Calculated properties

crystal & space group & case & functional & remark & result \\
\hline
Zn₂CdHgS₃Se & No. 38 & - & HSE06 & - & cell volume per atom 23 Å3/atom \\
RbCu₄P₃ & No. 166 & - & HSE06 & - & density of electronic states g(E) within roughly 0.2 eV on either side of the Fermi level 0.358 states/eV per atom \\
Pb₅SnS₄Se₂ & No. 164 & (11-20) biaxial strain, ε = +2.4% & HSE06 & - & computed VBM–CBM gap 0.5 eV \\
Cd₃Zn₂Se₄Te & No. 8 & under 4 GPa pressure & Stillinger-Weber (force field) & without LO-TO splitting & highest optical phonon frequency at Γ 326 1/cm \\
MgCd₃SeTe₃ & No. 160 & - & r²SCAN+D3(BJ) & - & computed smallest valence-to-conduction band gap at the same k-point 1.310 eV \\
La6Zn4AlGa & I4/mmm & - & HSE06 & doubtful: it includes the strain energy of another functional's geometry & formation energy per atom -0.4 eV/atom \\
LaSnSbO6 & P312 & - & PET-MAD-S 1.6 (machine-learned potential) & - & cell volume per atom 14 Å3/atom \\
BaBeSnO₄ & No. 8 & - & r²SCAN & - & average Sn-site bond length (4 nearest neighbors) 1.946 Å \\